DFT results

1. L10 NiPt in P4/mmm, no spin: GGA-PBEsol DOS near EF (about ±0.4 eV) 1.723 states/eV per atom, total energy relative to the FM-initialised calculation 16.89 meV per Ni atom
2. NbC in P63mc, at 10 GPa: r2SCAN meta-GGA DOS near EF (about ±0.4 eV) 0.464 states/eV per atom
3. Mo3ReS6Se2 in P3m1, +4.5% biaxial strain in the (0001) plane: PBE+D3(BJ) (remark: doubtful) DOS near EF (about ±0.4 eV) 0.291 states/eV per atom
4. monoclinic Ba4SbNbS8 in C2/m, +2.4% uniaxial strain along [010]: GGA-PBE (remark: doubtful) DOS near EF (about ±0.4 eV) 0.183 states/eV per atom, ΔE vs. the undeformed cell 3.900 meV/atom
5. orthorhombic RuIr2NbO8 in Imm2, +4.5% shear strain between [100] and [010]: GGA-PBEsol DOS near EF (about ±0.4 eV) 0.418 states/eV per atom, ΔE vs. the undeformed cell 1.733 meV/atom, shear stress τ 1.190 GPa
6. trigonal ordered Ta0.5Nb0.5Se0.5S0.5Te in P3m1, at 4 GPa: rev-vdW-DF2 DOS near EF (about ±0.4 eV) 0.795 states/eV per atom
7. Zr3TaS8 in P2/m, on the lattice of Zr3TaSe8: SCAN (remark: doubtful: the average over energy may be far from the value at the Fermi level itself, and can even change the other way) DOS near EF (about ±0.4 eV) 0.309 states/eV per atom
8. monoclinic FeZnAsCl in Cm: PBE+D3(BJ) (remark: doubtful) DOS near EF (about ±0.4 eV) 0.721 states/eV per atom
9. TiSiC2 in P3m1, on the lattice of TaSiC2: r2SCAN meta-GGA DOS near EF (about ±0.4 eV) 0.436 states/eV per atom
10. rhombohedral WCo2Ni2Si7 in R3m, +0.5% biaxial strain in the (0001) plane: GGA-PBEsol DOS near EF (about ±0.4 eV) 0.340 states/eV per atom, ΔE vs. the undeformed cell 0.714 meV/atom, average in-plane stress (tensile positive) 1.627 GPa
11. PtSb2 in Pa-3, on the lattice of AuSb2: GGA-PBE (remark: doubtful) DOS near EF (about ±0.4 eV) 0.258 states/eV per atom
12. trigonal Ag5SnPbO6 in P312, -0.75% uniaxial strain along [11-20]: RPBE DOS near EF (about ±0.4 eV) 0.124 states/eV per atom
13. orthorhombic ordered Hf0.5Zr0.5Ta0.5Nb0.5O4 in Cmm2, +3% uniaxial strain along [100], other dimensions held: revPBE (remark: doubtful) DOS near EF (about ±0.4 eV) 0.508 states/eV per atom
14. trigonal Hf3NbFe8 in P3m1, -1.6% uniaxial strain along [0001]: GGA-PBE DOS near EF (about ±0.4 eV) 1.030 states/eV per atom, spin polarization around the Fermi energy -9.51 %, highest spin moment of any atom 1.747 μB, ΔE vs. the undeformed cell 2.682 meV/atom, uniaxial stress (tension positive) -3.872 GPa
15. tetragonal ordered Hf0.5Zr1.5Au3In3 in I-42m: r2SCAN meta-GGA DOS near EF (about ±0.4 eV) 0.590 states/eV per atom
16. Ir3Ge7-type molybdenum antimonide, +0.5% uniaxial strain along [111]: r2SCAN meta-GGA DOS near EF (about ±0.4 eV) 0.816 states/eV per atom, ΔE vs. the undeformed cell 0.274 meV/atom, uniaxial stress (tension positive) 0.847 GPa